DFT results

According to r2SCAN with HSE06 band edges, Al vacancy in BaSr2AlO4F [I4/mcm] has an acceptor level (0/−1) above E_v of 1.67 eV, an acceptor level (0/−1) below E_c of 4.45 eV, a triple acceptor level (−2/−3) above E_v of 2.52 eV and a triple acceptor level (−2/−3) below E_c of 3.59 eV.